tetragonal (P42/nmc) HfO2 with Ti on 12.5% of the cation sites, clamped to the polar phase's (001) plane at 0% biaxial strain, in its own lowest orientation, one quasi-random Hf28Ti4O64 cell by HSE06 on r²SCAN+rVV10 geometries (remark: not checked against measurements; the tetragonal cell is distorted, and is tetragonal only on average) -> E$_{HOMO}$ − E$_{HOMO}$(polar Pca2_1 film), anion-aligned -0.13 eV, conduction-band offset relative to the polar Pca21 film (anion-aligned) 0.23 eV